cyclo[C(CH(CH₃)₂)CHCC(CH₃)(O)CHCH]* + O* → cyclo[C(CH(CH₂)(CH₃))CHCC(CH₃)(O)CHCH]* + OH* on Ru(101̄5) | harmonic transition-state theory on r²SCAN+rVV10//rev-vdW-DF2 (remark: the same calculation in rev-vdW-DF2 missed its lab check on barriers) | log10 of the forward rate constant in s⁻¹ (200 °C, per site at unit coverages): -1.2 | log10 of the forward rate constant in s⁻¹ (300 °C, per site at unit coverages): 1.2 | log10 of the forward rate constant in s⁻¹ (400 °C, per site at unit coverages): 2.8 | log10 of the backward rate constant in s⁻¹ (300 °C, per site at unit coverages): 0.8
wurtzite GaN (P6₃mc), (V_Ga + Si_Ga) complex, charge -1, spin 1/2, about C1 symmetry, nucleus: Ga with 4 N at 1.94 to 1.96 Å, 4.74 Å from the atom with the most spin | DFT-HSE06 (remark: the isotropic part lacks core polarization) | principal ⁶⁹Ga hyperfine value (smallest in size): 5.65 MHz | principal ⁶⁹Ga hyperfine value (middle in size): 5.76 MHz | principal ⁶⁹Ga hyperfine value (largest in size): 11.4 MHz
FSG (SiOF) with 7 at.% F (modeled as Si₃₆F₈O₆₈), reaction Si-F + NH3 → Si-NH2 + HF of one molecule with one Si-F bond, at one 1.58 Å bond picked as typical, with the attacked Si bonded to F at 1.58, O at 1.60, O at 1.62 and O at 1.62 Å, and the leaving F to 1 Si, in the product | r²SCAN+rVV10 (remark: the glass is a bond-switching model) | distance from the attacked Si to the molecule's N: 1.67 Å
P21/c-phase ZrO₂ with 12.5% of the cation sites taken by V and 6.25% of the anion sites taken by N, stress-free, Zr₂₈V₄O₆₀N₄ SQS supercell, one configuration | r²SCAN+rVV10 | density: 5.611 g/cm³ | effective polar phonon frequency: 346 cm-1
a-InGaZnO₄ obtained at a quenching rate of 270 K ps⁻¹, Zn atom (bonded to 4 O; 3.15 Å from the defect) (the higher in coupling of 2 such) at interstitial H (charge +1; as a hydroxyl; nearest metals Ga at 2.4 Å, Zn at 2.4 Å, Zn at 2.6 Å, Zn at 2.9 Å and Zn at 3.2 Å) | DFT-r2SCAN (remark: such values missed their lab check; a learned potential made the glass) | quadrupole coupling C_Q of ⁶⁷Zn: 17.8 MHz | field-gradient asymmetry η: 0.77
Si₂₂C₂₂O₃₃H₆₆ model of organosilicate glass (SiCOH) with a methyl-to-silicon ratio of 1, reaction Si-CH3 + NH3 → Si-NH2 + CH4 of one molecule with one Si-CH3 bond, for one representative 1.84 Å Si–C bond, attacked Si coordinated by 3 O and 1 C, leaving C by 3 H and 1 Si, at 109°, 111° and 113° to the breaking bond | r²SCAN on r²SCAN+rVV10 geometries (remark: barely checked against measurements; the glass is a bond-switching model; probably about 0.2 eV too low, to judge by coupled cluster on molecules) | transition-state energy (relative to the free gas and the empty glass): 2.48 eV
methylated amorphous SiO₂ with 2.8 × 10¹⁴ Si-CH₃/cm² and 1.4 × 10¹⁴ OH/cm² (SiOCH model), reaction O-H* + AlEt3 → O-AlEt2* + C2H6 (AlEt3 = triethylaluminium), 1.45 nm² of surface per supercell | optB88-vdW//r²SCAN+rVV10 (remark: not checked against measurements; one patch of a glass that a learned potential made; the slab may have a lower form) | reaction energy (from the separated reactants to the adsorbed products): -2.76 eV | reaction energy (from the separated reactants to the separated products): -2.21 eV | reaction energy (from the separated reactants to the separated products, with the surface annealed): -2.47 eV | desorption energy of the gaseous product: 0.54 eV
fluorine-terminated rutile SnO₂(110) at 9.3 F nm⁻², reaction Sn(CH3)* + F* + Al(CH3)3(g) → Sn(CH3)2* + AlF(CH3)2(g) at a top Sn atom (originally bonded to 5 O and 1 F), periodic surface cell, 1.29 nm² in area | r²SCAN+rVV10 (remark: not checked against measurements; a state may be metastable; sensitive to the slab's thickness) | reaction energy of the ligand's uptake: 1.37 eV
unsupported 3-cation-layer ZrO₂ (111) slab cleaved from the monoclinic P21/c phase, with 4 adsorbed H₂O per face in a 49 Å² surface unit cell | r²SCAN+rVV10 (remark: not checked against measurements) | energy relative to the bulk monoclinic (P21/c) phase and free H2O at 0 K: -89.1 meV per cation
MoO₂(CH₃)F* + H* → MoO₂F* + CH₄* on Mo(110) | RPBE//rev-vdW-DF2 (remark: the saddle is only one stage's, and another may be higher; DFT didn't follow the whole path) | activation barrier from the separately adsorbed reactants: 0.54 eV
an adatom of Mg on free-standing monolayer h-BN | r²SCAN+rVV10 (remark: not checked against measurements) | formation energy when neutral (from hcp Mg): 1.68 eV
single gas-phase pair of neutral Mn and Os atoms, lowest state found, positive when the dipole vector (− to +) points toward Os | scalar-relativistic r²SCAN | dipole moment (0.3 Å apart): 0.03 D | dipole moment (0.35 Å apart): 0.71 D | dipole moment (0.4 Å apart): -2.49 D | dipole moment (0.45 Å apart): 0.18 D | dipole moment (0.5 Å apart): -1.13 D | dipole moment (0.6 Å apart): 4.89 D
the first transition state in the aqueous cleavage of the Si-F bond of Si(OH)3-F by water (helped by H3PO4), 3 further explicit waters, etchant at 1 mol/L, associative path; at this point: Si-O forms | ωB97M-V/SMD//B3LYP-D4 | Si-F Wiberg bond order (bond to the leaving group): 0.57 | intrinsic atomic orbital charge on the central Si: 1.96 e | intrinsic atomic orbital charge on the leaving F: -0.62 e | Si-O Wiberg bond order (forming bond): 0.21
one chlorine atom introduced into the amorphous Ti₄₂Si₈N₅₀ structure, in one cell, at the highest saddle of the easiest endless path, with nearby atoms Si 2.16, Ti 2.23, Si 2.37, Ti 2.43, Ti 2.54 Å away | DFT-r2SCAN (remark: a learned potential made the glass; no mode is imaginary here, as the unstable one also moves the host) | vibrational frequency of Cl in the fixed host (lowest of three modes): 227 cm⁻¹ | vibrational frequency of Cl in the fixed host (middle of three modes): 294 cm⁻¹ | vibrational frequency of Cl in the fixed host (highest of three modes): 382 cm⁻¹
substitutional B on the W site in amorphous WN, site-averaged | DFT-r2SCAN (remark: not checked against measurements; a learned potential made the glass; only 2 sites gave a value; sites were chosen for an easy hop of the host's atom) | barrier to hop into a neighbouring W vacancy: 1.06 eV
cyclo[CH2CH2CH2CH2CH] adsorbed on N-terminated ε-TaN(10-11) | optB88-vdW//rev-vdW-DF2 (remark: the same calculation in rev-vdW-DF2 missed its lab check) | formation energy (against CH4(g) and H2(g)): 2.57 eV
polar Pca2₁ phase of HfO₂ with 6.25 cat.% Al and compensating vacancies on 1.56% of O sites, epitaxial constraint: polar phase (111), biaxial strain +1%, orientation of lowest energy for this phase, 1 SQS, Hf₃₀Al₂O₆₃ | r²SCAN+rVV10 (remark: not checked against measurements) | energy relative to the polar Pca21 film: 0.0 meV per formula unit
orthorhombic NiSi (Pnma), free-standing 0.5 nm thick (010) film, 3 atomic layers thick, [001] transport direction, T = 300 K | DFT-r2SCAN (remark: not checked against measurements) | ballistic conductance per width (Fermi level shifted by -0.2 eV): 4.08 G₀/nm | ballistic conductance per width (Fermi level shifted by -0.1 eV): 4.07 G₀/nm | ballistic conductance per width (Fermi level shifted by +0.1 eV): 5.07 G₀/nm | ballistic conductance per width (Fermi level shifted by +0.2 eV): 5.54 G₀/nm
α-Al₂O₃, Ru_Al defect, N↑ − N↓ equivalent to 1 μB at q = -4 and 0 μB at q = -5 | r²SCAN + one-dimensional multiphonon theory with HSE06 coupling (remark: one charge is never the lowest (negative U); an unsure charge correction; the repulsion is overstated; such values missed their lab check badly, and real capture can be far faster) | direct multiphonon capture cross-section at 300 K (electron capture at charge -4): 1.5e-23 cm²
monoclinic ZrHfO₄ (Pc), Nᵢ defect, polar orthorhombic phase, Hf and Zr in alternate (001) planes, charge 0, spin 1/2, about C1 symmetry, nucleus: O with 2 Hf at 2.06 to 2.16 Å and 1 Zr at 2.11 Å, 2.59 Å from the atom with the most spin | r²SCAN on HSE06 geometries | quadrupole coupling eQVzz/h of ¹⁷O: 1.70 MHz | net spin on the atom (in its Voronoi cell): 0.031 electrons
the reaction SiH3N(CH3)2* → SiH2N(CH3)2* + H* on Si-terminated IrSi(011) (axes b < a < c) | harmonic transition-state theory on r²SCAN+rVV10//rev-vdW-DF2 (remark: the same calculation in rev-vdW-DF2 missed its lab check on barriers; it probably has a faster way to split; the saddle is mainly another motion than the bond's breaking) | log10 of the backward rate constant in s⁻¹ (300 °C, per site at unit coverages): -3.6 | log10 of the reaction probability per collision from the gas (300 °C): 0.0
gas-phase ion-pair formation e⁻ + V(NEtMe)2 → V(NEtMe)⁻ + NEtMe⁺ (rearranged) + e⁻ | PBE0-D3(BJ)//ωB97X-D3(BJ) (remark: not checked against measurements) | thermochemical threshold energy at 0 K: 7.92 eV
diamond-cubic Ge, V_Ge defect, spin magnetic moments of 1 and 2 μB in charge states -1 and -2, respectively, metastable in charge state -1 | DD-r²SCAN (remark: the spin is unsure; depends on the cell's size; such values missed their lab check) | relaxation energy (charge -1, from the geometry of charge -2): 0.03 eV | Huang Rhys factor (charge -1, from the geometry of charge -2): 3.3 | effective phonon energy (charge -1, along the -1/-2 configuration coordinate): 9 meV | relaxation energy (charge -2, from the geometry of charge -1): 0.04 eV | Huang Rhys factor (charge -2, from the geometry of charge -1): 6.1 | effective phonon energy (charge -2, along the -1/-2 configuration coordinate): 7 meV
ferroelectric t-BaTiO₃(001) (P4mm) between (001)-oriented platinum plates with no voltage across them, 17 cation planes thick, ending in BaO, at -3% biaxial strain, fcc Pt strained to fit the film, single domain | spin-polarized r²SCAN+rVV10 on geometries relaxed without spin (remark: the same calculation in HSE06 missed its lab check; an interface reacted) | electron barrier (interface that the polarization points away from): 0.51 eV | electron barrier (interface that the polarization points toward): 0.81 eV | hole barrier (interface that the polarization points away from): 1.81 eV | hole barrier (interface that the polarization points toward): 1.50 eV
Pt8In2As (P4/mmm), r2SCAN structure | LAK + Boltzmann transport with a constant mean free path (remark: the same calculation in r2SCAN missed its lab check) | ordinary weak-field Hall coefficient at 295 K (negative if electron-like) (field along a): 6.93 ×10⁻¹⁰ m³/C | ordinary weak-field Hall coefficient at 295 K (negative if electron-like) (field along c): 9.48 ×10⁻¹⁰ m³/C | ordinary weak-field Hall coefficient at 295 K (negative if electron-like) (averaged over directions): 7.78 ×10⁻¹⁰ m³/C
the gas-phase dissociative ionization e⁻ + AlH(NMe2) → AlH + NMe2⁺ + 2 e⁻ | ωB97M-V//ωB97X-D3(BJ) (remark: not checked against measurements; a ground state's spin is unsure; the ion is taken intact, though it has a lower isomer) | thermochemical threshold energy at 0 K: 11.12 eV
In-Ga-O in the amorphous phase (In:Ga at. ratio 3:1), In atom (with a share of the trapped electrons; neighbours O at 2.15, 2.18, 2.21 and 2.29 Å; nearest metal In at 3.12 Å; 3.82 Å from the defect) at interstitial H (charge -1; as a hydroxyl; nearest metals In at 2.6 Å, In at 2.6 Å, In at 3.2 Å, Ga at 3.2 Å and In at 3.3 Å) | r²SCAN ΔSCF (remark: not checked against measurements; a learned potential made the glass; it may ionize in a larger cell; metals trap two of the electrons, and in HSE06 such forms are almost never as stable as charge +1; without the cell's charged background, about 0.2 eV higher per unit of positive charge) | core-level In 3d binding-energy shift (relative to its element's mean in the defect-free film): -0.26 eV
the gas-phase reaction NbF4 → NbF3 + F | ωB97M-V//PBE0-D3(BJ) (remark: not checked against measurements; a ground state's spin is unsure) | reaction enthalpy at 298 K: 553.3 kJ/mol
polar Pca2₁ phase of HfO₂ with 3.12 cat.% Ca and compensating vacancies on 1.56% of O sites, film orientation (001), biaxial strain +1%, one Hf₃₁CaO₆₃ SQS, switching path: uniform, via Pbcm, oxygen through the cation planes | r²SCAN+rVV10 | volume per cation site (at the transition state): 32.80 Å³ | computed band gap (at the transition state): 3.7 eV
H₂S on an AlN(101̄0) slab terminated by one NH₂ per top Al atom and one H per top N atom, coverage 1.08 per nm², reacted: split into SH (unbound) and H (on N), 1 S-H bond opened | ωB97M-V//r²SCAN+rVV10 (remark: not checked against measurements; other products may be lower) | reactive adsorption energy from the gas (negative if exothermic): -0.52 eV
bare C54-TiSi2(001), I atom (bonded to Ti of the surface; one of 2 alike) of reacted SiH2I2 (split into SiH2 (on Si and Ti) and 2 × I (on Ti)), coverage 0.64 per nm² | r²SCAN ΔSCF on r²SCAN+rVV10 geometries (remark: not checked against measurements; the thin slab distorts; the surface is metastable, as it has a lower form; other products may be lower) | core-level I 3d5/2 binding-energy shift (relative to I bonded to Si in gaseous SiH2I2, after adding the adsorbate-free surface's work function): -3.93 eV | initial-state part of the I 3d5/2 shift (relative to I bonded to Si in gaseous SiH2I2, after adding the adsorbate-free surface's work function): -1.37 eV | final-state (screening) part of the I 3d5/2 shift (relative to I bonded to Si in gaseous SiH2I2, after adding the adsorbate-free surface's work function): -2.56 eV
cubic AlNi (Pm3̄m), (110)[001] shear at a constant hydrostatic pressure of 8 GPa, other stress components relaxed, stress and strain relative to the hydrostatic state | DFT-r2SCAN (remark: past the first instability in r2SCAN) | volume change (at 21% shear strain): 2.8 % | volume change (at 24.5% shear strain): 3.6 % | volume change (at 28% shear strain): 4.5 % | volume change (at 31.5% shear strain): 5.4 %